Calculated properties

## CdSnAsP (space group I212121)
PET-OMAD-S (machine-learned potential) results
formation energy from the elements: -0.08 eV per atom

## BiGaO3 (space group R3c)
MACE-MPA-0 (machine-learned potential) results
formation energy from the elements: -1.66 eV per atom